Crystal & Symmetry & Functional & Result \\
\hline
CaY$_{2}$Pd & P4/mmm & r2SCAN & nearest-neighbour bond length d(Y–Pd) 3.01 Å; shortest Ca–Ca distance 3.55 Å \\
C$_{19}$H$_{14}$FN$_{3}$O$_{3}$ & P$\bar{1}$ & r2SCAN+rVV10 & nearest-neighbour bond length d(H–N) 1.02 Å; nearest-neighbour bond length d(C–H) 1.08 Å; nearest-neighbour bond length d(C–N) 1.16 Å; nearest-neighbour bond length d(O–N) 1.25 Å; shortest C–C distance 1.35 Å; nearest-neighbour bond length d(C–O) 1.35 Å \\
Y$_{8}$Te & P$\bar{6}$2m & r2SCAN & nearest-neighbour bond length d(Y–Te) 3.15 Å; shortest Y–Y distance 3.45 Å \\
Ca$_{2}$NiIr$_{3}$Sn$_{4}$ & P$\bar{4}$m2 & r2SCAN & nearest-neighbour bond length d(Ir–Sn) 2.60 Å; nearest-neighbour bond length d(Ni–Sn) 2.60 Å; nearest-neighbour bond length d(Ca–Sn) 3.37 Å \\